[DFT (PBEsol)] MgZnAsF in P3m1, P = 4 GPa: lowest ω_opt(Γ) (< 0 if imaginary) = -119.3 cm^-1
[DFT (PBEsol)] wurtzite cadmium(II) oxide, biaxial ε∥ = +2%, (0001) plane: lowest ω_opt(Γ) (< 0 if imaginary) = 62.04 cm^-1
[DFT (PBE)] wurtzite MgTe in P63mc, at 6 GPa: lowest ω_opt(Γ) (< 0 if imaginary) = 21.60 cm^-1, average high-frequency dielectric constant = 5.582
[DFT (PBE)] LaSc2S4Cl in P4/mmm: lowest ω_opt(Γ) (< 0 if imaginary) = 40.34 cm^-1
[DFT (PBEsol)] wurtzite carborundum, uniaxial strain ε = -1% along [11-20]: lowest ω_opt(Γ) (< 0 if imaginary) = 252.2 cm^-1
[GFN1-xTB (tight binding)] NbS2, sheet, +1% biaxial strain in its plane: lowest ω_opt(Γ) (< 0 if imaginary) = 181.1 cm^-1
[PET-MAD-S 1.6 (machine-learned potential)] HfMoS5 in I4mm: lowest ω_opt(Γ) (< 0 if imaginary) = -63.39 cm^-1
[DFT (PBEsol)] AlPO4 (aluminum orthophosphate) in I-4, biaxial ε∥ = -2.25%, (001) plane: lowest ω_opt(Γ) (< 0 if imaginary) = 129.4 cm^-1
[MACE-MPA-0 (machine-learned potential)] ScGaAs2O8 in P-4: lowest ω_opt(Γ) (< 0 if imaginary) = 27.98 cm^-1
[MACE-MPA-0 (machine-learned potential)] Li2NbPO6 in R3: lowest ω_opt(Γ) (< 0 if imaginary) = 140.8 cm^-1
[MACE-MPA-0 (machine-learned potential)] W2VGeSi5 in Cm: lowest ω_opt(Γ) (< 0 if imaginary) = 115.5 cm^-1
[PET-OMat-S (machine-learned potential)] PbHfO2S in P4/mmm, P = 3 GPa: lowest ω_opt(Γ) (< 0 if imaginary) = -163.5 cm^-1
[PET-OMAD-S (machine-learned potential)] Hf5SiN8 in R-3m: lowest ω_opt(Γ) (< 0 if imaginary) = 22.83 cm^-1
[r2SCAN+D3(BJ)-ATM] Ca2H3PO6 in P-62m: lowest ω_opt(Γ) (< 0 if imaginary) = 92.99 cm^-1, average high-frequency dielectric constant = 3.005, isotropically averaged refractive index n(λ → ∞) = 1.733, refractive index difference ne − no = -0.008
[MACE-MPA-0 (machine-learned potential)] AgCuSnBi in P3m1: lowest ω_opt(Γ) (< 0 if imaginary) = 69.23 cm^-1
[MACE-MPA-0 (machine-learned potential)] GaSbO4 (gallium antimonate) in P3121: lowest ω_opt(Γ) (< 0 if imaginary) = 25.73 cm^-1